First-principles data

Al(CH3)2(a) + WCl6(a) → Al(CH3)2Cl(a) + WCl5(a) on a W(110) surface was studied in rev-vdW-DF2 (remark: this method missed its lab check; no saddle was found on the path; further bonds break past the saddle; the top lies below the separated reactants or products), where its energy barrier of the proposed pathway from the isolated adsorbed reactants equals -0.02 eV.
Within r2SCAN+rVV10//rev-vdW-DF2, CoCl2* + H* -> CoCl* + HCl* on Co/Si-terminated CoSi(100), H precoverage 15.4 per nm² (1.17 nm² cell) (remark: the same calculation in rev-vdW-DF2 missed its lab check on clean surfaces' barriers; the energy of spin polarization is rev-vdW-DF2's; no saddle, and the path may rise further; the slab's lower magnetic state isn't used) is found to have an energy barrier of the proposed pathway from the isolated adsorbed reactants of 1.68 eV.
the elementary step Ir(CH2CHCH2)(CO)3* + O* → Ir(CO)3* + CH2CH(CH2)O* on Ir(100) was studied in rev-vdW-DF2 (remark: this method missed its lab check; no saddle was found on the path), where its energy barrier of the proposed pathway from the isolated adsorbed reactants equals 2.49 eV.
adsorbed H2O + adsorbed I → adsorbed HI + adsorbed OH on Al-terminated NiAl(100) was studied in r2SCAN+rVV10//rev-vdW-DF2 (remark: the same calculation in rev-vdW-DF2 missed its lab check; a lower minimum lies just before the saddle; no saddle was found on the path), where its energy barrier of the proposed pathway from the isolated adsorbed reactants equals 1.07 eV.